First-principles data

At the r²SCAN+rVV10 level, CsKNaBi in P-3m1 shows a mn* parallel to the (001) plane of 0.12 m0 and an electron m* (∥ c) of 0.19 m0.
At the r²SCAN+rVV10 level, BaPb4S5 in Immm shows an electron effective mass me* along the a direction of 0.27 m0, an electron effective mass along b of 0.45 m0 and an electron m* (∥ c) of 2.9 m0.
At the r²SCAN+rVV10 level, AgBiBr4 in P2/m shows an electron effective mass along b of 0.26 m0, an electron effective mass m* along a direction tilted 6° from the reciprocal axis a* of 0.77 m0 and an electron m* at 6° relative to the c axis of 1.9 m0.
At the DFT-r2SCAN level, CeGdO2S in P3m1 shows a mn* parallel to the (001) plane of 4.2 m0 and an electron m* (∥ c) of 4.2 m0.
According to r²SCAN+rVV10, Ca3GdSb3 in Cc has an electron effective mass along b of 0.89 m0, an electron effective mass me* at 8° from a of 0.97 m0 and an effective mass of electrons at an angle of 8° to the normal of the ab plane of 1.7 m0.
According to r²SCAN+rVV10, Eu2HI2F in P-4m2 has a mn* parallel to the (001) plane of 1.0 m0 and an electron m* (∥ c) of 1.3 m0.
At the r²SCAN+rVV10 level, C5H8Cu2N4 in Pna21 shows an electron m* (∥ c) of 0.86 m0, an electron effective mass along b of 0.98 m0 and an electron effective mass me* along the a direction of 1.2 m0.
According to r²SCAN+rVV10, CsLaGe2Br8 in P-1 has an electron effective mass along an axis tilted 18 degrees from [1−1−1] of 0.85 m0, an effective mass of electrons at an angle of 22° to the crystallographic b axis of 1.7 m0 and an electron effective mass me* at 27° from a of 2.9 m0.
At the r²SCAN+rVV10 level, C12H10N10Zn in P-1 shows an effective mass of electrons at an angle of 9° to the crystallographic b axis of 3.5 m0, an effective mass of electrons at an angle of 2° to the normal of the ab plane of 8.0 m0 and an electron effective mass m* along a direction tilted 16° from the reciprocal axis a* of 27 m0.
At the r²SCAN+U level, potassium trichloronickelate(II) in P6_3cm shows an electron m* (∥ c) of 42 m0.
According to r²SCAN+rVV10, C9H13ClO4 in P2_1 has an electron effective mass along b of 2.2 m0, an electron effective mass m* along a direction tilted 16° from the reciprocal axis a* of 14 m0 and an electron m* at 16° relative to the c axis of 38 m0.
According to r²SCAN+rVV10, CsGdMgTe3 in Cmcm has an electron m* (∥ c) of 14 m0 and an electron effective mass me* along the a direction of 27 m0.
At the r²SCAN+rVV10 level, RuI3Cl in Cmcm shows an electron m* (∥ c) of 0.71 m0, an electron effective mass along b of 0.82 m0 and an electron effective mass me* along the a direction of 1.5 m0.
At the r²SCAN+rVV10 level, RbAgI2 in Cmcm shows an electron effective mass me* along the a direction of 0.26 m0, an electron m* (∥ c) of 0.32 m0 and an electron effective mass along b of 0.42 m0.
According to r²SCAN+rVV10, C18H18O5 in C2 has an electron effective mass me* at 6° from a of 4.6 m0, an electron effective mass along b of 8.5 m0 and an effective mass of electrons at an angle of 6° to the normal of the ab plane of 24 m0.
According to r²SCAN+rVV10, Tl3Mn2PaSe6 in C2/m has an effective mass of electrons at an angle of 7° to the normal of the ab plane of 4.7 m0, an electron effective mass along b of 13 m0 and an electron effective mass me* at 7° from a of 15 m0.